Computed values

PBEsol gives Mg₃SeTe₂ (space group P3m1) a bulk modulus of 39 GPa.
PBEsol gives GaAlP₂ (space group Cm) (remark: without LO-TO splitting) a top optical phonon of 438 cm-1.
PBEsol gives a sheet of PtSe2 an electron affinity of 4.36 eV.
WC gives B2 NiMn (space group Pm-3m) an energy of formation of 0.02 eV/atom.
PBE gives MgMn₅S₃Se₃ (space group P3m1) (+1.5% biaxial strain in the (10-10) plane) a lattice constant c of 20.23 Å, a density of 3.551 g/cm³, a mean distance to the nearest neighbour of 2.489 Å, a shortest distance from Mn to its first shell of neighbours of 2.424 Å, a longest distance from Mn to its first shell of neighbours of 2.598 Å and a strain normal to the (10-10) plane of -1.726 %.
LAK gives Na₂MgSe₂ (space group Ibam) (-2.4% uniaxial strain along [001]) (remark: doubtful) a hole mass (harmonic mean over directions) of 1.183 m_e.
LDA+U predicts that alpha-Fe2O3 (space group R-3c) (remark: doubtful: the run may have ended in a false, metastable or unconverged electronic or spin state) has a calculated smallest direct gap of 1.769 eV. In experiments on it, the smallest direct gap is 2.58 eV (corundum, photoelectrochemical spectral response).
LDA gives Ni₆SbTe₂ (space group I4mm) (+2% biaxial strain in the (110) plane) a lattice constant a of 3.731 Å, a lattice constant c of 19.05 Å, a density of 9.141 g/cm³, a mean distance to the nearest neighbour of 2.515 Å, a shortest distance from Te to its first shell of neighbours of 2.465 Å and a longest distance from Te to its first shell of neighbours of 2.696 Å.
PBEsol gives La₄LuSc₃O₁₂ (space group P-1) a mean electron mass of 1.35 m_e.
PBE+D3(BJ) gives TiMo₃S₈ (space group P-6m2) a density of states within about 0.4 eV of the Fermi level of 0.132 states/eV per atom.
PBE gives LaCo₂As₂ (space group I4/mmm) an energy of formation of -0.76 eV/atom.
PBEsol predicts that a two-dimensional (2D) nanosheet of CrNbTe₄ has a work function of 4.73 eV.